Simulation summary

We ran PET-OMAD-S (machine-learned potential) on trigonal BaSi2 in P-3m1 (at 1 GPa) and found that its Voigt–Reuss–Hill shear modulus is 35.11 GPa, its E_Hill is 87.19 GPa, its c11 is 112.1 GPa, its c12 is 38.48 GPa, its c13 is 37.47 GPa and its c33 is 68.95 GPa.
We ran PET-OMat-S (machine-learned potential) on C2 Hf3 N2 Ta1 in P4/mmm, #123 and found that its Voigt–Reuss–Hill shear modulus is 164.2 GPa, its E_Hill is 407.9 GPa, its c11 is 486.8 GPa, its c12 is 205.9 GPa, its c13 is 112.4 GPa and its c33 is 537.9 GPa.
We ran PBEsol on Cd1 Na2 S3 Se1 Sn1 in Cm, #8 and found that its Voigt–Reuss–Hill shear modulus is 6.82 GPa, its E_Hill is 19.18 GPa, its max. Γ phonon freq. (computed cell) is 334.1 cm⁻¹, its Poisson's ratio νH in the Hill approximation is 0.407, its vL (polycrystal) is 3.549 km s⁻¹ and its S-wave velocity of the polycrystalline material is 1.407 km s⁻¹.
When Al2 B3 N4 P1 in Imm2, #44 is calculated with PET-OMAD-S (machine-learned potential), the Voigt–Reuss–Hill shear modulus is 157.6 GPa, the E_Hill is 384.6 GPa, the Poisson's ratio νH in the Hill approximation is 0.220, the HV (empirical estimate) is 23.80 GPa, the vL (polycrystal) is 11.54 km s⁻¹ and the S-wave velocity of the polycrystalline material is 6.916 km s⁻¹.
We ran PET-OMAD-S (machine-learned potential) on Bi1 I3 Zn3 in Pm, #6 and found that its Voigt–Reuss–Hill shear modulus is 9.08 GPa, its E_Hill is 23.08 GPa, its Poisson's ratio νH in the Hill approximation is 0.271, its vL (polycrystal) is 2.314 km s⁻¹, its S-wave velocity of the polycrystalline material is 1.298 km s⁻¹ and its ΘD (elastic) is 132.0 K.
We ran PET-OMat-S (machine-learned potential) on ErSc3In2N6 in P3m1 and found that its Voigt–Reuss–Hill shear modulus is 114.8 GPa, its E_Hill is 283.5 GPa, its c11 is 349.9 GPa, its c12 is 101.8 GPa, its c13 is 87.05 GPa and its c33 is 351.7 GPa.
We ran PET-MAD-S 1.6 (machine-learned potential) on Ir1 Mg1 Ru1 Ti1 in F-43m, #216 and found that its Voigt–Reuss–Hill shear modulus is 90.04 GPa, its E_Hill is 230.1 GPa, its c11 is 310.8 GPa, its c12 is 103.5 GPa, its c44 is 81.94 GPa and its Poisson's ratio νH in the Hill approximation is 0.278.
We ran Stillinger-Weber (force field) on ordered ZnSe0.5Te0.5 in P3m1, #156 and found that its Voigt–Reuss–Hill shear modulus is 29.33 GPa, its E_Hill is 77.53 GPa, its c11 is 131.4 GPa, its c12 is 62.17 GPa, its c13 is 44.44 GPa and its c33 is 98.53 GPa.
We ran PET-MAD-S 1.6 (machine-learned potential) on C2 Nb1 Ta1 W1 in P2/m, #10 and found that its Voigt–Reuss–Hill shear modulus is 136.1 GPa, its E_Hill is 348.4 GPa, its max. Γ phonon freq. (computed cell) is 653.2 cm⁻¹, its E_mix (ref. TaNb2C2 and TaW2C2, both R-3m) is -7.597 meV per atom, its Poisson's ratio νH in the Hill approximation is 0.280 and its vL (polycrystal) is 5.867 km s⁻¹.
When Ge1 Hf1 in Fm-3m, #225 is calculated with PET-OMAD-S (machine-learned potential), the Voigt–Reuss–Hill shear modulus is 60.73 GPa, the E_Hill is 156.2 GPa, the c11 is 306.1 GPa, the c12 is 29.07 GPa, the c44 is 32.35 GPa and the Poisson's ratio νH in the Hill approximation is 0.286.
When Cl6 Cs2 Na1 Rh1 in P-3m1, #164 is calculated with PET-OMAD-S (machine-learned potential), the Voigt–Reuss–Hill shear modulus is 5.13 GPa, the E_Hill is 12.89 GPa, the c11 is 23.02 GPa, the c12 is 6.67 GPa, the c13 is 0.57 GPa and the c33 is 19.00 GPa.
We ran rVV10 on As1 Cl4 P3 Te4 in P3m1, #156 (remark: doubtful: it relaxed to a cell whose proportions differ from the given one's by over 8%) and found that its Voigt–Reuss–Hill shear modulus is 21.29 GPa, its E_Hill is 53.46 GPa, its c11 is 81.88 GPa, its c12 is 20.86 GPa, its c13 is 22.34 GPa and its c33 is 45.10 GPa.
We ran PET-OMat-S+D3(BJ) (machine-learned potential) on I6 Na2 Pt1 in R-3, #148 and found that its Voigt–Reuss–Hill shear modulus is 8.56 GPa, its E_Hill is 22.10 GPa, its c11 is 31.87 GPa, its c12 is 13.35 GPa, its c13 is 11.88 GPa and its c33 is 22.84 GPa.
We ran EAM (force field) on Co3 Ni8 Pd1 in C2/m, #12 and found that its Voigt–Reuss–Hill shear modulus is 71.99 GPa, its E_Hill is 190.2 GPa, its max. Γ phonon freq. (computed cell) is 310.8 cm⁻¹, its E_mix (ref. CoNi2 and PdNi2, both I4/mmm) is 9.577 meV per atom, its Poisson's ratio νH in the Hill approximation is 0.321 and its vL (polycrystal) is 5.453 km s⁻¹.
We ran PBEsol on As1 Au1 K1 Rb1 in P21/m, #11 and found that its Voigt–Reuss–Hill shear modulus is 9.92 GPa, its E_Hill is 25.78 GPa, its Poisson's ratio νH in the Hill approximation is 0.299, its vL (polycrystal) is 2.521 km s⁻¹ and its S-wave velocity of the polycrystalline material is 1.350 km s⁻¹.
When BaPdAlSi2 in I4mm is calculated with SevenNet-l3i5 (machine-learned potential), the Voigt–Reuss–Hill shear modulus is 28.24 GPa, the E_Hill is 75.83 GPa, the c11 is 113.9 GPa, the c12 is 51.65 GPa, the c13 is 66.75 GPa and the c33 is 129.2 GPa.